the reaction Rh(EtCp)(chd)* + H* → Rh(chd)* + EtCpH* on Rh(111) precovered with 10.2 H per nm², 1.57 nm² cell, EtCpH: 1-ethylcyclopentadiene, chd: 1,3-cyclohexadiene by rev-vdW-DF2 (remark: this method missed its lab check on clean surfaces' barriers; the path may rise further; only an estimate, as no saddle converged) => activation barrier from the separately adsorbed reactants 0.97 eV
monoclinic hafnium oxide (space group P2_1/c), Lu substituting for Hf, charge +1, spin 1, about C1 symmetry, nucleus: Hf with 7 O at 2.05 to 2.19 Å, 3.84 Å from the atom with the most spin by DD-PBE0 on HSE06 geometries (remark: a lower, rearranged state exists) => net spin on the atom (in its Voronoi cell) -0.018 electrons
bare Co(0001), surface Co atom (bonded to 9 Co, and to 2 C of the adsorbate; 0.3 Å above the adsorbate-free surface's top heavy atom) beside intact adsorbed CoCp(CO)2, coverage 1.19 per nm² by r²SCAN+rVV10 => shortest bond length Co-Co 2.50 Å, longest bond length Co-Co 2.64 Å, shortest bond length Co-C (to the adsorbate) 2.02 Å, longest bond length Co-C (to the adsorbate) 2.05 Å
Gd-doped orthorhombic Pbcn HfO2 with 6.25% of cation sites doped and charge-compensating O vacancies on 1.56% of O sites, in-plane lattice fixed to the polar phase's (001) plane at -3% biaxial strain, most stable orientation of this phase, one Hf30Gd2O63 special quasirandom structure by r²SCAN (remark: not checked against measurements; 4f levels left out) => calculated band gap (counting any defect levels) 3.77 eV
amorphous SiO2 with 2.1 OSiMe3 and 2.1 OH per nm², etch step (*O)3Si(OH) + HCl(g) → (*O)3SiCl + H2O(g) (HCl replacing OH), at the Si that starts bonded to O at 1.60, O at 1.61, O at 1.62 and O at 1.65 Å, whose 1.62 Å bond breaks, 1.45 nm² cell by HSE06-D3(BJ)//r²SCAN+rVV10 with a ωB97M-V cluster correction (remark: not checked against measurements; one patch of a glass that a learned potential made; one site of one small amorphous model) => adsorption energy before reaction (negative if bound) -0.24 eV, reaction energy (from the separated reactants to the separated products) 0.35 eV, reaction energy (from the separated reactants to the adsorbed products, before desorption) 0.44 eV, desorption energy of the gaseous product -0.10 eV
gaseous MoOF2, name: difluorooxomolybdenum by G0W0@ωB97X-D3(BJ)//ωB97X-D3(BJ) (remark: not checked against measurements) => binding energy of occupied level 1 (counted from the highest, with levels of like energy grouped) 10.0 eV, binding energy of occupied level 2 (counted from the highest, with levels of like energy grouped) 10.2 eV, binding energy of occupied level 3 (counted from the highest, with levels of like energy grouped) 13.6 eV, binding energy of occupied level 4 (counted from the highest, with levels of like energy grouped) 13.9 eV, binding energy of occupied level 5 (counted from the highest, with levels of like energy grouped) 14.1 eV, binding energy of occupied level 6 (counted from the highest, with levels of like energy grouped) 14.2 eV
surface reaction cyclo[CH(CH3)CH2CH2CH2CH2](ads) → cyclo[C(CH3)CH2CH2CH2CH2](ads) + H(ads) on Ir(100) by RPBE//rev-vdW-DF2 => energy of the transition state relative to the gas-phase reactant 1.22 eV
amorphous In-Ga oxide (In:Ga = 3:1), O atom (of those within 4 Å) whose 1s level changes most at an O vacancy (charge 0) by HSE06 ΔSCF on r²SCAN geometries (remark: not checked against measurements; a learned potential made the glass; some sites may ionize in a larger cell; some sites aren't minima in HSE06; some sites include a lasting rearrangement of the glass) => core-level O 1s binding-energy shift (relative to its element's mean in the defect-free film, mean over the 3 sites where it's bonded to 3 In and 1 Ga) 0.45 eV, core-level O 1s binding-energy shift (relative to its element's mean in the defect-free film, mean over the 5 sites where it's bonded to 4 In) 0.04 eV, core-level O 1s binding-energy shift (relative to its element's mean in the defect-free film, mean over the 3 sites where it's bonded to 1 In and 2 Ga) 0.14 eV
sinoite (disilicon dinitride oxide), pair made of C substituting for N and a N-site vacancy, net charge +2 e by r²SCAN (remark: such values missed their lab check) => initial-state O 1s binding-energy shift from the perfect crystal (one atom 2.5 Å from the defect's centre) 1.66 eV, initial-state N 1s binding-energy shift from the perfect crystal (one atom 2.6 Å from the defect's centre, the lower in value of 2 sorts there) 1.27 eV, initial-state N 1s binding-energy shift from the perfect crystal (one atom 2.6 Å from the defect's centre, the higher in value of 2 sorts there) 1.58 eV, initial-state O 1s binding-energy shift from the perfect crystal (one atom 2.9 Å from the defect's centre) 2.15 eV, initial-state O 1s binding-energy shift from the perfect crystal (one atom 3.3 Å from the defect's centre) 0.62 eV, initial-state N 1s binding-energy shift from the perfect crystal (one atom 3.6 Å from the defect's centre, the lower in value of 2 sorts there) 1.52 eV
amorphous In-Ga-Zn-O (In:Ga:Zn = 3:1:1), O atom (neighbours Ga at 1.87 Å (which has 5 O), In at 2.03 Å (5 O), In at 2.03 Å (6 O)), defect-free, melt-quenched sample 7, broadened by 1 eV, energy scale aligned to the experimental peak of ZnO by LAK with a full core hole on r²SCAN geometries (remark: not checked against measurements; a learned potential made the glass) => peak cross-section of the O K-edge absorption (1st of 4 peaks) 0.71 Mb, peak cross-section of the O K-edge absorption (2nd of 4 peaks) 0.62 Mb, peak cross-section of the O K-edge absorption (3rd of 4 peaks) 0.83 Mb, peak cross-section of the O K-edge absorption (4th of 4 peaks) 0.37 Mb
zinc-blende ZnS(110), with one H2S for each top Zn, a third of them split into SH and H, band of the less bonded S-H stretch of hydrogen-bonded SH2 bonded to Zn (one mode per cell), 1.2 nm² cell by r²SCAN+rVV10 => mean length of the stretching bonds 1.363 Å, Cartesian force constant between the bond's two atoms (along the bond) 21.0 eV/Å², hydrogen-bond length from H to S 2.53 Å
amorphous In-Ga-Zn-O (In:Ga:Zn = 5:1:6), In atom (bonded to 5 O; 2.46 Å from the defect) at interstitial H (charge +1; as a hydroxyl; nearest metals Zn at 2.2 Å, In at 2.5 Å, Zn at 2.5 Å, In at 2.5 Å and In at 2.6 Å) by r²SCAN (remark: such values missed their lab check, which had only other elements; a learned potential made the glass) => quadrupole coupling C_Q of ¹¹⁵In -160 MHz, field-gradient asymmetry η 0.38
Ga-Zn-O in the amorphous phase (Ga:Zn at. ratio 2:1), Ga atom (neighbours O at 1.80, 1.80 and 1.92 Å; nearest metal Ga at 2.80 Å; 1.65 Å from the defect) with the most spin in its sphere at an O vacancy with one H 3.6 Å away (charge 0; as H on metal; the missing O was bonded to 2 Ga and 1 Zn; the metals nearest to the vacant site are Ga at 1.6 Å, Ga at 1.8 Å, Zn at 2.1 Å, Ga at 3.2 Å and Ga at 3.3 Å) by LAK on r²SCAN geometries (remark: a learned potential made the glass; this form is never the stable one in HSE06) => net s spin on the atom (in its PAW sphere) 0.056 electrons, net p spin on the atom (in its PAW sphere) 0.093 electrons, net d spin on the atom (in its PAW sphere) 0.014 electrons
conversion of HF and SiF3(CH2OH) to CH3OH and SiF4 in an aqueous medium, solutes in molecular (undissociated) form, 1 M in pure water, implicit solvation only by ωB97M-V/C-PCM//B3LYP-D4 (remark: checked against only a few measurements) => Gibbs energy of reaction at 25 °C -125.8 kJ/mol
p(2×2)-O on Ru(0001) at a quarter monolayer in hcp hollows, band of the antisymmetric deformation of CH3 bonded to N (mixed with the umbrella of CH3 bonded to N; the higher in wavenumber of 2 such; 16 modes per cell) at the reacting site after the step Hf(NMe2)4 → Hf(NMe2)3* + NMe2*, 1.0 nm² surface cell by rev-vdW-DF2 (remark: such values missed their lab check in r2SCAN+rVV10; the product may have lower forms) => harmonic wavenumber (intensity-weighted mean) 1438 cm-1
reaction of adsorbed NH3 with adsorbed O to form adsorbed NH2 and OH on the Si-terminated (210) surface of HfSi (lattice constants b < c < a) by rev-vdW-DF2 (remark: not checked against measurements) => reaction energy (each species adsorbed separately) 0.96 eV
gas-phase abstraction Rh(MeCp)(chd) + CH3 → Rh(cyclo[C(CH2)CHCHCHCH])(chd) + CH4, chd: 1,3-cyclohexadiene by ωB97X-D3(BJ) => activation entropy at 298 K and 1 bar (from separated reactants, doublet path) -138.9 J/(mol K), zero-point contribution to the activation enthalpy (from separated reactants, doublet path) -2.4 kJ/mol
ordered Hf0.5Zr0.5O2 (space group Pc), pair made of Mg substituting for Hf and Ta substituting for Hf, polar orthorhombic phase, Hf and Zr in alternate (001) planes, charge 0, spin 1/2, about C1 symmetry, nucleus: Zr with 7 O at 2.02 to 2.28 Å, 2.28 Å from the atom with the most spin by HSE => quadrupole coupling eQVzz/h of ⁹¹Zr -35.8 MHz, field-gradient asymmetry η 0.25, net spin on the atom (in its Voronoi cell) -0.010 electrons, net s spin on the atom (in its PAW sphere) -0.002 electrons, net d spin on the atom (in its PAW sphere) -0.008 electrons
Mg atom inserted into amorphous CaMgSi2O6, charge state q = 0, lowest-energy site per supercell, averaged over supercells by r²SCAN (remark: a learned potential made the glass) => Bader charge of Mg 1.75 e, net spin moment 0.0 μB
InGaZnO4 in a low-density amorphous state at 4.75 g/cm³, Zn atom (neighbours O at 1.96, 2.00, 2.01 and 2.02 Å; nearest metal Zn at 2.87 Å; 3.45 Å from the defect) at an O vacancy holding one H (charge 0; as H on metal; the missing O was bonded to 2 In and 1 Zn; nearest metals In at 2.1 Å, Zn at 2.5 Å, In at 2.5 Å, Zn at 2.6 Å and Zn at 3.7 Å) by LAK on r²SCAN geometries (remark: a learned potential made the glass; this form is never the stable one in HSE06) => net s spin on the atom (in its PAW sphere) 0.002 electrons, net p spin on the atom (in its PAW sphere) 0.002 electrons, net d spin on the atom (in its PAW sphere) 0.001 electrons
H-terminated Si0.5Ge0.5(100)-(2×1) (one H per dimer atom), N atom (in C4H12NSi; bonded to 2 C and Si) of the adsorbed product of the step Si-H* + SiH2(NEt2)2 → Si-SiH2(NEt2)* + HNEt2, θ = 0.82 nm⁻² by PBEsol ΔSCF on r²SCAN+rVV10 geometries (remark: its lab check passed, but had no case like this; one random arrangement of the alloy; the product may have lower forms) => core-level N 1s binding energy (from the vacuum level of the adsorbate-free surface, calibrated to one measured line) 402.90 eV
Ga-Zn-O in the amorphous phase (Ga:Zn at. ratio 1:1), O atom (bonded to 2 Ga and 1 Zn; 3.18 Å from the defect) at an O vacancy holding one H (charge -1; as H on metal; the missing O was bonded to 1 Ga and 3 Zn; nearest metals Zn at 1.7 Å, Zn at 1.9 Å, Ga at 2.2 Å, Zn at 2.6 Å and Ga at 3.2 Å) by r²SCAN (remark: not checked against measurements; a learned potential made the glass; metals trap two of the electrons; without the cell's charged background, about 0.2 eV higher per unit of positive charge; with the core hole its sign may differ) => initial-state O 1s binding-energy shift (relative to its element's mean in the defect-free film) -0.12 eV, initial-state O 1s binding-energy shift (relative to the same atom without the defect) -0.36 eV
amorphous In-Ga-Zn-O (In:Ga:Zn = 1:1:2), H atom (neighbours Zn at 1.68 Å (which has 3 O), Zn at 1.74 Å (4 O), In at 2.29 Å (4 O); nearest O at 2.74 and 2.88 Å) at an O vacancy holding two H (charge +2; as one H on metal and a hydroxyl; the missing O was bonded to 1 In, 1 Ga and 2 Zn; nearest metals Zn at 2.0 Å, Zn at 2.0 Å, In at 2.2 Å, Ga at 2.4 Å and Zn at 3.4 Å) by r²SCAN (remark: such values missed their lab check, which had only other elements; a learned potential made the glass) => quadrupole coupling C_Q of ²H -0.041 MHz, field-gradient asymmetry η 0.64
bare β-Ga2O3(010), C atom (in CHO2; bonded to H and 2 O) of reacted HCOOH (split into CHO2 (on Ga) and H (on O)), coverage 0.73 per nm² by PBEsol ΔSCF on r²SCAN+rVV10 geometries (remark: not checked against measurements; the surface is metastable, as it has a lower form; other products may be lower; less sure, as electrons probably drifted into a level that the hole pulls down) => core-level C 1s binding-energy shift (relative to C bonded to H and 2 O in gaseous HCOOH) -0.75 eV